Task: estimate the r2SCAN meta-GGA result for C3NbTaV (P3m1, No. 156).
Answer: density of electronic states g(E) within roughly 0.4 eV on either side of the Fermi level 0.403 states/eV per atom

Task: estimate the r2SCAN meta-GGA result for a neutral barium vacancy (V(Ba)) in Ba2GeTe5 (Cm, No. 8) (calculated in a cell of 32 atoms).
Answer: density of electronic states g(E) within roughly 0.4 eV on either side of the Fermi level 0.342 states/eV per atom

Task: estimate the r2SCAN+SOC result for P substituting for S (3-fold site) in V3Ag2SbS6 (P31m) (1 in 18).
Answer: density of electronic states g(E) within roughly 0.4 eV on either side of the Fermi level 0.569 states/eV per atom

Task: estimate the DFT (PBEsol) result for Dy2AuAl6Si4 (R-3m) (remark: not the ground state).
Answer: density of electronic states g(E) within roughly 0.4 eV on either side of the Fermi level 0.866 states/eV per atom, spin polarization around the Fermi energy -74.43 % and maximum spin magnetic moment on a single atom 4.615 μ_B